HSE06 run on Ba3Lu2W2O12 in #115 finished: calculated band gap E_g = 3.96 eV
r²SCAN+rVV10 run on NaAuS in #138 finished: enthalpy of formation = -0.72 eV/atom
r²SCAN+rVV10 run on Hf3As2S4 in #164 finished: net magnetization = 0.00 Bohr magnetons per atom
PBE run on Cs2HgTe2 in #72 finished: density ρ = 4.49 g cm⁻³, E_compound − E_competing phases = 48 meV atom⁻¹, atomisation energy per atom = 2.05 eV/atom